Simulation summary

amorphous In-Ga-O with In:Ga = 3:1, O atom (bonded to 4 In; 3.98 Å from the defect) at an O vacancy (charge +2; the missing O was bonded to 3 In; nearest metals In at 2.3 Å, In at 2.4 Å, In at 2.5 Å, In at 2.8 Å and Ga at 3.7 Å) | LAK on r²SCAN geometries (remark: such values missed their lab check; a learned potential made the glass) | ¹⁷O quadrupole coupling constant (C_Q): 2.86 MHz